Computed values

V3Al2C (P4132) by PBE -> calculated k-mesh bandgap (can be wider than the actual bandgap, values under 0.1 eV given as 0) 0.00 eV
KNa3NiO3 (Cc) by r2SCAN -> calculated k-mesh bandgap (can be wider than the actual bandgap, values under 0.1 eV given as 0) 0.96 eV
LiAg2FeF6 (P21/c) by r2SCAN -> calculated k-mesh bandgap (can be wider than the actual bandgap, values under 0.1 eV given as 0) 1.83 eV
Li2Co2O3 (P43212) by PBE+U -> calculated k-mesh bandgap (can be wider than the actual bandgap, values under 0.1 eV given as 0) 1.65 eV
Zr9Re4Ni (P63/mmc) by PBE -> calculated k-mesh bandgap (can be wider than the actual bandgap, values under 0.1 eV given as 0) 0.00 eV
SrTmMnO4 (Pbcn) by PBE+U (remark: 4f levels left out) -> calculated k-mesh bandgap (can be wider than the actual bandgap, values under 0.1 eV given as 0) 0.28 eV
Na6Mn2FeO6 (C2/c) by PBE+U -> calculated k-mesh bandgap (can be wider than the actual bandgap, values under 0.1 eV given as 0) 1.02 eV
AgMnGe2O6 (P2) by PBE+U -> calculated k-mesh bandgap (can be wider than the actual bandgap, values under 0.1 eV given as 0) 0.29 eV
Li2FeS2O8 (P21/c) by r2SCAN -> calculated k-mesh bandgap (can be wider than the actual bandgap, values under 0.1 eV given as 0) 1.23 eV
Rb2KNi2F7 (I4/mmm) by r2SCAN -> calculated k-mesh bandgap (can be wider than the actual bandgap, values under 0.1 eV given as 0) 3.23 eV
Sr2NbVO7 (Cmc21) by r2SCAN -> calculated k-mesh bandgap (can be wider than the actual bandgap, values under 0.1 eV given as 0) 2.02 eV
Mg2Gd3Ni6 (Im-3m) by PBE+U -> calculated k-mesh bandgap (can be wider than the actual bandgap, values under 0.1 eV given as 0) 0.00 eV
TiMnSn4 (P6222) by PBE -> calculated k-mesh bandgap (can be wider than the actual bandgap, values under 0.1 eV given as 0) 0.00 eV
NaNiTiF6 (P321) by PBE+U -> calculated k-mesh bandgap (can be wider than the actual bandgap, values under 0.1 eV given as 0) 0.28 eV
magnesium chromite (I41/amd) by r2SCAN -> calculated k-mesh bandgap (can be wider than the actual bandgap, values under 0.1 eV given as 0) 2.50 eV
CoSeO4F (C2/c) by r2SCAN -> calculated k-mesh bandgap (can be wider than the actual bandgap, values under 0.1 eV given as 0) 0.78 eV
Pt7CoGeSn3 (Pm) by PBE -> calculated k-mesh bandgap (can be wider than the actual bandgap, values under 0.1 eV given as 0) 0.00 eV
Rb2Mn3PdO6 (R3m) by PBE+U -> calculated k-mesh bandgap (can be wider than the actual bandgap, values under 0.1 eV given as 0) 0.25 eV
Co5B2Si2 (P63/mmc) by PBE -> calculated k-mesh bandgap (can be wider than the actual bandgap, values under 0.1 eV given as 0) 0.00 eV
Sr3DyMn2O8 (Amm2) by r2SCAN (remark: 4f levels left out) -> calculated k-mesh bandgap (can be wider than the actual bandgap, values under 0.1 eV given as 0) 0.00 eV
TbNi5Sb (R-3m) by PBE (remark: 4f levels left out) -> calculated k-mesh bandgap (can be wider than the actual bandgap, values under 0.1 eV given as 0) 0.00 eV
CsAlMnO4 (Imm2) by r2SCAN -> calculated k-mesh bandgap (can be wider than the actual bandgap, values under 0.1 eV given as 0) 0.00 eV
NiPt2P2O10 (P21/c) by r2SCAN -> calculated k-mesh bandgap (can be wider than the actual bandgap, values under 0.1 eV given as 0) 0.71 eV
Re6Pb2MnO18 (R-3m) by r2SCAN -> calculated k-mesh bandgap (can be wider than the actual bandgap, values under 0.1 eV given as 0) 0.00 eV